Calculations on Ru2Tb2O7 pyrochlore with r2SCAN yield a heat of formation of -2.46 eV atom⁻¹.

With r2SCAN, we obtain for monoclinic PuNd3N4 in P2/c, No. 13 a heat of formation of -1.59 eV atom⁻¹.

With r2SCAN, we obtain for orthorhombic Al3YLa2 in Cmmm, No. 65 a heat of formation of -0.40 eV atom⁻¹.

Calculations on monoclinic Nd2Si2O7 in P21/c, No. 14 with r2SCAN yield a heat of formation of -3.45 eV atom⁻¹.

Calculations on rhombohedral Ga2ZnCu4Y in R-3m, No. 166 with r2SCAN yield a heat of formation of -0.24 eV atom⁻¹.

Calculations on orthorhombic IrRhCoNb in Pmmm, No. 47 with r2SCAN yield a heat of formation of -0.43 eV atom⁻¹.

With r2SCAN+U, we obtain for monoclinic FeNa2O3 in C2/m, No. 12 a heat of formation of -1.62 eV atom⁻¹.

Calculations on AgPdS4 in P2/c with r2SCAN yield a heat of formation of -0.13 eV atom⁻¹.

Calculations on monoclinic MnHf2Si2 in C2/m, No. 12 with r2SCAN yield a heat of formation of -0.73 eV atom⁻¹.

With r2SCAN+U+rVV10, we obtain for Cu2NpBr6 in P21/c a heat of formation of -1.14 eV atom⁻¹.

With r2SCAN+rVV10, we obtain for monoclinic UCu2Rb2Se4 in C2/m, No. 12 a heat of formation of -1.17 eV atom⁻¹.

With r2SCAN+rVV10, we obtain for Rb2ZnPH in P21/m a heat of formation of -0.42 eV atom⁻¹.

Calculations on Y5Ni2Al3 in Cmcm with r2SCAN yield a heat of formation of -0.45 eV atom⁻¹.

Calculations on Ca5AgZn4 in P4/mmm with r2SCAN yield a heat of formation of -0.24 eV atom⁻¹.

With r2SCAN, we obtain for rhombohedral AuPdRh2Ba6 in R3, No. 146 a heat of formation of -0.35 eV atom⁻¹.

With r2SCAN, we obtain for Sc2C in Cmcm a heat of formation of -0.49 eV atom⁻¹.